When P_i in rhombohedral Bi2Se3 (space group #166) is calculated with DD-RSH-CAM (remark: a lower state may be missing; spin-orbit coupling matters here, and is left out; a charge may not be stable; an unsure finite-size correction; this method missed its lab check), the transition level ε(+5/+3) measured from the VBM is 0.15 eV and the transition level ε(+5/+3) measured down from the CBM is 0.59 eV. We ran r2SCAN on silicon-site vanadium in 3C-SiC (space group #216) (N↑ − N↓ equivalent to 1 μB at q = 0 and 2 μB at q = -1) (remark: one charge would lose its carrier to a band; this method missed its lab check) and found that its transition level ε(0/−1) measured from the VBM is 1.84 eV and its transition level ε(0/−1) measured down from the CBM is -0.12 eV. When Mg on Ga's site next to Zn on Ga's site in β-Ga2O3 (space group C2/m) (in its lowest form at each charge) is calculated with DD-r²SCAN (remark: the spin is unsure; not checked against measurements), the transition level ε(0/−1) measured from the VBM is 1.70 eV, the linear pressure coefficient of ε(0/-1) − E_VBM is -10 meV/GPa and the pressure coefficient of E_C − ε(0/-1) is 55 meV/GPa. We ran DD-RSH-CAM on Sr_In in Ga1 In1 O4 Zn1 (space group #160) (remark: the host's gap may be too wide; this method missed its lab check) and found that its transition level ε(+1/−1) measured from the VBM is 1.72 eV and its transition level ε(+1/−1) measured down from the CBM is 2.77 eV. We ran HISS on Rh_Ti in rutile (TiO2) (N↑ − N↓ equivalent to 3 μB at q = +2 and 2 μB at q = +1) (remark: depends on the cell's size; the host itself traps this carrier about as well; this method missed its lab check) and found that its transition level ε(+2/+1) measured from the VBM is 0.76 eV and its transition level ε(+2/+1) measured down from the CBM is 3.40 eV. We ran r2SCAN on O at an interstitial site in amorphous In-Zn oxide (In:Zn = 5:1 at. ratio) (where the defect of charge 0 is a peroxide species, each O coordinated to Zn and In, the first at 1.95 and 2.36 Å, the second at 2.12 and 2.15 Å, respectively) (remark: a learned potential made the glass; not checked against measurements, and a related check on crystals missed; one site in one model; includes a lasting rearrangement of the glass) and found that its transition level ε(0/−2) measured from the VBM is 0.50 eV. We ran HSE06 on N_i in cubic BN (N↑ − N↓ equivalent to 1 μB at q = 0 and 0 μB at q = -1) and found that its transition level ε(0/−1) measured from the VBM is 3.33 eV and its transition level ε(0/−1) measured down from the CBM is 2.46 eV. When Cu_La in A-type La2O3 is calculated with HSE06 (remark: less sure for a partly filled d or f shell; r2SCAN misplaces the host's 4f levels; a charge may not be stable; a lower state may be missing; the host's gap may be too narrow; this method missed its lab check), the transition level ε(−2/−4) measured from the VBM is 5.02 eV and the transition level ε(−2/−4) measured down from the CBM is 0.21 eV. We ran HSE06 on the (B_Al + H_i) complex in Al1 N1 (net spin moment: 1 μB for charge 0, 0 μB for charge -1, metastable defect configuration for charge -1) (remark: one charge is never the lowest (negative U)) and found that its transition level ε(0/−1) measured from the VBM is 4.88 eV and its transition level ε(0/−1) measured down from the CBM is 0.72 eV. We ran r2SCAN on Se_C in cubic diamond (C) (N↑ − N↓ equivalent to 0 μB at q = +2 and 1 μB at q = +1) (remark: this method missed its lab check) and found that its transition level ε(+2/+1) measured from the VBM is 2.31 eV and its transition level ε(+2/+1) measured down from the CBM is 2.05 eV. We ran r²SCAN+rVV10 with HSE06 band edges + a polaron self-interaction correction on Au on Cd's site in Mg3CdTe4 (space group P-43m) (an ordered alloy) (remark: spin-orbit coupling matters here, and is left out; less sure for a partly filled d or f shell; may be too deep; the host's gap may be too narrow; this method missed its lab check) and found that its transition level ε(0/−1) measured from the VBM is 1.12 eV and its transition level ε(0/−1) measured down from the CBM is 1.64 eV. When aluminum-site vanadium in Al7 N8 Sc1 (space group #8) (alloy with ordered site occupancy, 2a crystallographic site with 4 adjacent nitrogen atoms, 1.91 Å away on average) is calculated with G₀W₀@r²SCAN + r²SCAN relaxation energies (remark: less sure for a partly filled d or f shell; the host's gap may be too narrow; not converged with the cell's size; not checked against measurements), the transition level ε(+2/+1) measured from the VBM is 1.92 eV. When Au_i in bixbyite Dy2O3 is calculated with G₀W₀@r²SCAN + r²SCAN relaxation energies (remark: a lower state may be missing; spin-orbit coupling matters here, and is left out; less sure for a partly filled d or f shell; the carriers may be the host's own; the host's gap may be too narrow; not converged with the cell's size; not checked against measurements), the transition level ε(+1/−1) measured from the VBM is 3.39 eV. When Gd_Mo in rhombohedral MoS2 is calculated with DD-RSH-CAM + a hydrogenic model with r²SCAN's band mass (remark: the carriers may be the host's own; this method missed its lab check; 4f levels left out), the transition level ε(0/−1) measured from the VBM is 0.08 eV and the transition level ε(0/−1) measured down from the CBM is 1.24 eV. We ran HSE06 on Tc_Si in beta-Si3N4 (net spin moment: 1 μB for charge -2, 0 μB for charge -3, metastable defect configuration for charge -2) (remark: one charge is never the lowest (negative U)) and found that its transition level ε(−2/−3) measured from the VBM is 3.38 eV and its transition level ε(−2/−3) measured down from the CBM is 2.39 eV. When interstitial B in InAl3As4 (space group P-43m) (an ordered alloy) is calculated with HSE06 (remark: a lower state may be missing; this method missed its lab check), the transition level ε(+1/−1) measured from the VBM is 1.44 eV and the transition level ε(+1/−1) measured down from the CBM is 0.72 eV. We ran r2SCAN on interstitial W in monoclinic HfO2 (space group P21/c) (net spin 0 μB at charge +2 and 1 μB at charge +1) (remark: this method missed its lab check) and found that its transition level ε(+2/+1) measured from the VBM is 3.09 eV and its transition level ε(+2/+1) measured down from the CBM is 1.50 eV. When Nb_Al in luzonite Ga3AlAs4 (space group #215) (chemically ordered alloy) is calculated with HSE06 (remark: less sure for a partly filled d or f shell), the transition level ε(+1/0) measured from the VBM is 0.38 eV and the transition level ε(+1/0) measured down from the CBM is 1.29 eV. When W_Al in Al1 In1 P2 (space group #115) is calculated with DD-RSH-CAM (remark: spin-orbit coupling matters here, and is left out; less sure for a partly filled d or f shell), the transition level ε(+1/0) measured from the VBM is 1.38 eV, the transition level ε(+1/0) measured down from the CBM is 1.00 eV, the transition level ε(0/−1) measured from the VBM is 1.92 eV and the transition level ε(0/−1) measured down from the CBM is 0.46 eV. When Ta_Hf in Hf1 O4 Zr1 (space group #7) (N↑ − N↓ equivalent to 1 μB at q = -2 and 0 μB at q = -3) is calculated with HISS (remark: one charge is never the lowest (negative U); this method missed its lab check), the transition level ε(−2/−3) measured from the VBM is 5.87 eV and the transition level ε(−2/−3) measured down from the CBM is 0.62 eV. When Ba_Mg in Mg1 Se8 Zn7 (space group #216) (chemically ordered alloy) is calculated with DD-RSH-CAM (remark: a charge may not be stable), the transition level ε(+2/+1) measured from the VBM is 0.13 eV and the transition level ε(+2/+1) measured down from the CBM is 3.07 eV. When an extra Ni atom in amorphous ZrSiO4 (mean over cells' lowest sites) is calculated with DD-PBE0 on r²SCAN geometries (remark: not checked against measurements; a learned potential made the glass), the transition level ε(+2/+1) measured from the VBM is 4.25 eV and the transition level ε(+1/0) measured from the VBM is 5.29 eV. When the (F_O + P_Si) complex in hafnon (HfSiO4) (charge-state-specific ground-state geometry) is calculated with HSE06 (remark: the pair may not be bound; not checked against measurements), the transition level ε(+2/0) measured from the VBM is 3.85 eV, the linear pressure coefficient of ε(+2/0) − E_VBM is 2 meV/GPa and the pressure coefficient of E_C − ε(+2/0) is 22 meV/GPa. When Ni_Y in cubic Y2O3 (space group #206) (on Y bonded to 6 O at 2.28 Å on average, magnetization 1 μB per cell at charge +2 and 0 μB per cell at charge +1, not the lowest-energy form at charge +2) is calculated with HISS (remark: the same atoms are lower as another defect; the host itself traps this carrier about as well; this method missed its lab check), the transition level ε(+2/+1) measured from the VBM is 0.71 eV and the transition level ε(+2/+1) measured down from the CBM is 5.72 eV.